Compound & Symmetry & Case & Functional & Remark & Result & experimental value \\
\hline
Pd3Zn & Pm-3m & -1.5% biaxial strain in the (001) plane & HSE06 & - & lowest zone-center optical phonon frequency (negative if imaginary) 123.7 1/cm & - \\
SrCo2P2 & P3221 & on the lattice of SrIr2P2 & r2SCAN & - & lowest zone-center optical phonon frequency (negative if imaginary) 96.17 1/cm & - \\
Ca2AgAuO4 & C2/m & - & CAM-B3LYP & - & lowest zone-center optical phonon frequency (negative if imaginary) 73.30 1/cm & - \\
niobium pentoxide & C2/m & +1.6% uniaxial strain along [100], other dimensions held & PBEsol & - & lowest zone-center optical phonon frequency (negative if imaginary) 106.4 1/cm; average high-frequency dielectric constant 4.265; zero-frequency electronic refractive index (directional average) 2.065 & unstrained Nb2O5 (B, C2/c): refractive index 2.64 (at 632.8 nm) \\
AgCuIn & I4mm & -1.5% biaxial strain in the (100) plane & PBEsol & - & lowest zone-center optical phonon frequency (negative if imaginary) 111.8 1/cm & - \\
IrPd3Zn4 & P4/mmm & - & PBEsol & - & lowest zone-center optical phonon frequency (negative if imaginary) 71.97 1/cm; ρ_ph(300 K) in the ab plane 6.034 uOhm cm; phonon-limited resistivity along the c axis at 300 K 7.876 uOhm cm; electron-phonon coupling constant λ 0.177; electron MFP at 300 K 25.57 nm & - \\
CTiZr2 & P-6m2 & - & SevenNet-0 (machine-learned potential) & - & lowest zone-center optical phonon frequency (negative if imaginary) 27.25 1/cm & - \\
4H-silicon carbide & P6_3mc & +3% shear strain between [0001] and [1-100] & LDA & - & lowest zone-center optical phonon frequency (negative if imaginary) 190.4 1/cm & - \\
Li2NaAuO & P4/mmm & - & vdW-DF3-opt2 & doubtful & lowest zone-center optical phonon frequency (negative if imaginary) 57.54 1/cm & - \\
Ta2V3W & R-3m & - & HSE06 & - & lowest zone-center optical phonon frequency (negative if imaginary) 142.8 1/cm & - \\
Co2NNiZn & P4/mmm & - & HSE06 & - & lowest zone-center optical phonon frequency (negative if imaginary) 128.7 1/cm & - \\
SSeSn2Te2 & Pm & - & PBEsol & - & lowest zone-center optical phonon frequency (negative if imaginary) 43.04 1/cm; electron-phonon coupling constant λ 0.820; electron MFP at 300 K 3.108 nm & - \\
Mg2Pb3S3Se2 & R-3m & +2% biaxial strain in the (10-10) plane & MACE-MPA-0 (machine-learned potential) & - & lowest zone-center optical phonon frequency (negative if imaginary) 15.78 1/cm & - \\
In2TeS4 & C2/m & -2.25% biaxial strain in the (001) plane, other dimensions held & LDA & - & lowest zone-center optical phonon frequency (negative if imaginary) 42.94 1/cm & - \\
S6TiZr & Pm & +1.8% shear strain between [010] and [001] & PET-OMat-S+D3(BJ) (machine-learned potential) & - & lowest zone-center optical phonon frequency (negative if imaginary) 71.81 1/cm & - \\
Bi2PbS4 & R-3m & on the lattice of CaBi2S4 & rVV10 & - & lowest zone-center optical phonon frequency (negative if imaginary) 34.28 1/cm & - \\
CN3TaZr3 & Pmm2 & - & PET-OMat-S (machine-learned potential) & - & lowest zone-center optical phonon frequency (negative if imaginary) 98.93 1/cm & - \\
HgMg3S4 & Cmmm & +5.4% shear strain between [100] and [010] & HSE06 & - & lowest zone-center optical phonon frequency (negative if imaginary) 61.38 1/cm & - \\
InScZr & I4mm & - & r2SCAN & - & lowest zone-center optical phonon frequency (negative if imaginary) 128.3 1/cm & - \\
akimotoite (magnesium metasilicate) & - & +6.75% shear strain between [11-20] and [0001] & MACE-MPA-0 (machine-learned potential) & - & lowest zone-center optical phonon frequency (negative if imaginary) 249.0 1/cm & - \\
C2SiZr & P3m1 & at 10 GPa & PET-OMat-S+D3(BJ) (machine-learned potential) & - & lowest zone-center optical phonon frequency (negative if imaginary) 155.0 1/cm & - \\
La2CuAl3 & P3m1 & - & PBEsol & - & lowest zone-center optical phonon frequency (negative if imaginary) 45.78 1/cm & - \\
Co2GaHf & Fm-3m & - & PBEsol & - & lowest zone-center optical phonon frequency (negative if imaginary) 190.8 1/cm & - \\
S4TeZn5 & R3m & - & r2SCAN & - & lowest zone-center optical phonon frequency (negative if imaginary) 37.89 1/cm; lattice thermal conductivity perpendicular to the c axis at 300 K 11.98 W/(m·K) & - \\